{"formula": "La2Si3O9", "sg": "P63/m", "xc": "r2SCAN", "electron density of states mass [m_e]": 2.8, "effective density of conduction states at 300 K [per cm³]": 1.2e+20, "distance to the next conduction band [eV]": 0.06, "hole mass [m_e]": 3.8, "hole density of states mass [m_e]": 5.8, "effective density of valence states at 300 K [per cm³]": 3.5e+20}
{"formula": "ScCeNaCl6", "sg": "C2/c, no. 15", "xc": "r2SCAN+U", "electron density of states mass [m_e]": 11, "effective density of conduction states at 300 K [per cm³]": 8.9e+20, "distance to the next conduction band of its spin [eV]": 0.00, "distance to the conduction bottom of the other spin [eV]": 0.46, "hole mass [m_e]": 9.0, "hole density of states mass [m_e]": 5.4}
{"formula": "TaRhBaO6", "sg": "P312, no. 149", "xc": "r2SCAN", "electron density of states mass [m_e]": 12, "effective density of conduction states at 300 K [per cm³]": 1.1e+21, "distance to the next conduction band of its spin [eV]": 0.26, "hole mass [m_e]": 4.7, "hole density of states mass [m_e]": 8.2, "effective density of valence states at 300 K [per cm³]": 5.9e+20}
{"formula": "trirutile ZnSb2O6", "xc": "r2SCAN", "electron density of states mass [m_e]": 0.25, "effective density of conduction states at 300 K [per cm³]": 3.2e+18, "distance to the next conduction band [eV]": 2.35, "hole mass [m_e]": 1.6, "hole density of states mass [m_e]": 7.3, "effective density of valence states at 300 K [per cm³]": 4.9e+20}